Computed values

[r²SCAN] KAlH₄ (potassium aluminum hydride) (P4/mmm): total magnetic moment per atom = 0.0 μB per atom
[r²SCAN] MnNi₄Ga₃ (R3̄m): E_f = -0.4 eV per atom